DFT results

r²SCAN+rVV10 predicts that orthorhombic Na2SnBr4 (space group Cmmm, orthorhombic) has a bulk modulus of 17 GPa.

derived from diffusion Monte Carlo on cohesion (with LDA's fixed nodes) and from the RPA on formation and cohesion (on r²SCAN's orbitals) predicts that monoclinic SiP (silicon phosphide) (space group C2/m, monoclinic) has a shortfall of the RPA's cohesive energy of 0.09 eV per atom.

r2SCAN meta-GGA gives the (105) facet of tetragonal Fe5Ni2 (space group I4/mmm, tetragonal) a work function of 4.5 eV.

r2SCAN meta-GGA predicts that rock-salt lanthanum monotelluride (space group Fm-3m, cubic) has a net magnetic moment of 0.0 μB per atom.

r²SCAN+rVV10 gives tetragonal ScCdIn2 (space group P4/mmm, tetragonal) a shear modulus of 43 GPa and a Young's modulus of 108 GPa.

r2SCAN meta-GGA gives cubic Li4InF7 (space group F-43m, cubic) a formation energy of -3.0 eV per atom.

r2SCAN meta-GGA gives the (11-22) facet of hexagonal Y5Ir3 (space group P63/mcm, hexagonal) a surface energy of 1.1 J/m².

Experiment gives Ga2Se3 (Cc) a band gap of 1.98 eV (β, 300 K, electrical). HSE06 hybrid DFT predicts that β-gallium(III) selenide has a calculated least direct gap of 2.10 eV, a density of 4.90 g/cm³ and an energy above competing phases of -16 meV/atom.